{"formula": "Ga2MgSiAs4", "sg": "I-42m, No. 121", "case": "substitutional O impurity at the As site, in the growth that favours it most", "xc": "r2SCAN with HSE06 band edges", "remark": "further charges may be stable", "formation energy with Fermi level at valence band top (charge +1) [eV]": 1.78, "formation energy with Fermi level at valence band top (charge -1) [eV]": 4.07, "formation energy with Fermi level at valence band top (charge -2) [eV]": 5.93}
{"formula": "diamond-cubic silicon", "case": "interstitial Ga (Ga_i) diffusion, 1+ charge state", "xc": "CCSD(T) embedded in RPA+", "remark": "The program warned of embedding_orbital_count_uncertain", "migration barrier (in all three dimensions) [eV]": 1.33}
{"formula": "GeSiSe3", "sg": "C2/m, No. 12", "xc": "r2SCAN+rVV10", "exfoliation energy [meV/Å²]": 19.0, "exfoliation energy [meV/atom]": 82, "layer step in vacuum level [eV]": 0.22, "layer thickness between outermost nuclei [Å]": 3.43, "layer spacing in the crystal [Å]": 5.82}
{"formula": "AgAlO2 (silver aluminum oxide)", "sg": "Pna21, No. 33", "case": "(010)-oriented surface, terminated by O over AgAl, from the bulk band edges", "xc": "r²SCAN", "electron affinity [eV]": 5.12}
{"formula": "La2Zr2O7", "sg": "Cmc21", "case": "(100) surface, ending in La2Zr2O7 over La2Zr2O7, from the bulk band edges", "xc": "HSE", "ionization energy [eV]": 6.07}
{"formula": "YBO2Se", "sg": "Cmc21, No. 36", "case": "(100)-oriented surface, terminated by YBO2Se over YBO2Se", "xc": "r²SCAN", "surface energy [J/m2]": 0.47}
{"formula": "SnGeTe2", "sg": "Pm, No. 6", "xc": "r2SCAN+rVV10", "energy above hull [meV/atom]": 34, "cohesive energy [eV/atom]": 3.28, "density [g/cm³]": 6.15, "formation energy with spin-orbit coupling [eV/atom]": -0.133}
{"formula": "hexagonal gallium sesquisulfide", "case": "S interstitial, in the growth that favours it most", "xc": "r2SCAN with HSE06 band edges", "formation energy with Fermi level in mid gap [eV]": 1.73}
{"formula": "ZnSrPF", "sg": "P4/nmm, No. 129", "case": "Zn-on-Sr antisite", "xc": "r2SCAN with HSE06 band edges", "zero phonon line (hole capture at charge -1) [eV]": 1.06, "relaxation energy (hole capture at charge -1) [eV]": 0.39, "mean phonon energy (hole capture at charge -1) [meV]": 26, "lower bound on the Huang Rhys factor (hole capture at charge -1)": 15.3, "classical barrier to nonradiative capture (hole capture at charge -1) [eV]": 0.29, "emission peak if radiative (hole capture at charge -1) [eV]": 0.67}
{"formula": "stannite Cu2CdSnS4", "sg": "I-42m", "case": "Ni on Sn's site", "xc": "r2SCAN with HSE06 band edges", "transition level above valence band (+2/0) [eV]": 0.34, "transition level below conduction band (+2/0) [eV]": 0.72, "transition level above valence band (0/-1) [eV]": 0.39, "transition level below conduction band (0/-1) [eV]": 0.67}
{"formula": "X1-YSO", "case": "small hole polaron", "xc": "r²SCAN", "trapping energy [eV]": 0.96, "level above valence band [eV]": 2.60, "distortion energy [eV]": 1.64}
{"formula": "TlF (thallium(I) fluoride)", "sg": "Pbcm, No. 57", "case": "(201)-oriented surface, terminated by Tl over F, from the bulk band edges", "xc": "HSE", "electron affinity [eV]": 2.58}
{"formula": "Al8Ni2Ca", "sg": "Pbam, No. 55", "case": "(010)-oriented surface, terminated by Al over CaAl", "xc": "r²SCAN", "surface energy [J/m2]": 1.12}
{"formula": "AlPtIrTi", "sg": "I-4m2, No. 119", "case": "(001)-oriented surface, terminated by TiAl over IrPt and, on the other side, terminated by IrPt over TiAl", "xc": "r²SCAN", "mean surface energy [J/m²]": 2.54, "mean tensile surface stress averaged over directions [N/m]": 1.3}
{"formula": "χ-Co3W", "case": "single manganese impurity atom", "xc": "r²SCAN", "remark": "it replaces Co; with a chemical potential of 0.0 eV for the replaced atom", "heat of solution from its element [eV]": 0.30}
{"formula": "Bi2ErO4Cl", "sg": "P4/mmm, No. 123", "case": "Bi-on-Er antisite", "xc": "r2SCAN with HSE06 band edges", "remark": "further charges may be stable", "unpaired electrons outside 4f shells (charge +2)": 0.00, "unpaired electrons outside 4f shells (charge +1)": 1, "unpaired electrons outside 4f shells (charge 0)": 0.00}
{"formula": "HfZrO4 (HZO)", "sg": "Pc, No. 7", "case": "defect pair of a substitutional W impurity at the Hf site and a substitutional Sc impurity at the Hf site, an ordered alloy", "xc": "HSE", "transition level above valence band (-1/-2) [eV]": 4.82, "transition level below conduction band (-1/-2) [eV]": 0.76}
{"formula": "FeInB2O6", "sg": "R-3, No. 148", "case": "(01-12)-oriented surface, terminated by a half layer of B2O2 over 2 O, from the bulk band edges", "xc": "r2SCAN+U", "electron affinity [eV]": 5.28}
{"formula": "InBr3 (indium(III) bromide)", "sg": "R-3, No. 148", "xc": "r2SCAN+rVV10", "energy above hull [meV/atom]": 0.0, "cohesive energy [eV/atom]": 2.78, "density [g/cm³]": 4.78, "lab value": "InBr3 (C2/m): cohesive energy = 2.59 eV per atom (heats of formation); InBr3 (monoclinic, C2/m): density = 4.74 g/cm³"}
{"formula": "1T-HfS2", "sg": "P-3m1", "case": "Dy on Hf's site", "xc": "r2SCAN+rVV10 with HSE06 band edges", "remark": "4f levels left out", "transition level above valence band (0/-1) [eV]": 0.03, "transition level below conduction band (0/-1) [eV]": 1.83}
{"formula": "Ir2La5O12", "sg": "C2/m, No. 12", "case": "(100)-oriented surface, terminated by 2 La over 4 O, from the bulk band edges", "xc": "r²SCAN", "ionization energy [eV]": 2.34}
{"formula": "LaSiP3", "sg": "P21/c", "case": "(010) surface, ending in P over La", "xc": "r²SCAN", "tensile surface stress averaged over directions [N/m]": 0.3}
{"formula": "In2ZnTe3Se", "sg": "P1, No. 1", "case": "Se vacancy", "xc": "DD-RSH-CAM", "transition level above valence band (+2/0) [eV]": 0.39, "transition level below conduction band (+2/0) [eV]": 1.50, "transition level above valence band (0/-2) [eV]": 1.67, "transition level below conduction band (0/-2) [eV]": 0.23}
{"formula": "natisite-type TiNa2GeO5", "case": "(100)-oriented surface, terminated by a half layer of Na over O, from the bulk band edges", "xc": "r²SCAN", "ionization energy [eV]": 6.02}